First-principles data

1. Bi4TeS5 (Pmn21, #31): rev-vdW-DF2 energy of mixing from Bi2S3 and Bi2Te3 in the Pnma structure 26.59 meV/atom